Crystal  Space group  Functional  Formation energy from the elements [eV/atom]
Mn2Nb5O4  I4/mmm  r²SCAN  -1.6
Ag2HfO3  P63cm  r²SCAN  -1.9
YGaMoO6  Pc  r²SCAN  -2.5
SrLa2MnO6  P21/m  r2SCAN+U  -3.1
Sc3AlN  Pm-3m  SCAN  -1.2
As2O3F4  C2/c  r²SCAN  -1.7
MgGeBi2  P-4m2  r2SCAN+rVV10  0.1
TaFeRuSi  F-43m  r²SCAN  -0.4
RuIrO5  P21/c  r2SCAN+rVV10  -0.9
Ca2TcSiO6  P21/c  HSE06  -2.6
H-phase Ti2AlC  -  r²SCAN  -0.8
LuAl3O6  Pbca  r²SCAN  -3.4
Cu3ZrO5  P21  r²SCAN  -1.7
ScZr3B8  P6/mmm  r²SCAN  -1.0
Ba2Fe3IrAs4  P4/nmm  r²SCAN  -0.6
ordered In0.5Ga0.5VO3  P2/c  r2SCAN+U  -2.3
Sr3As4O12Cl2  P-3  r2SCAN+rVV10  -2.1
GaSiO2(BO3)  P21/c  r²SCAN  -2.5
YC  Pbam  r2SCAN+rVV10  -0.5
Zn2PdIrS5  P1  r2SCAN+rVV10  -0.6
BiPd2ZrS6  Pm  r2SCAN+rVV10  -0.8
PtIn3  Immm  r²SCAN  -0.4
NaTaN2  R-3m  r²SCAN  -1.1
CaMnO(SeO3)  P-1  r2SCAN+U  -2.0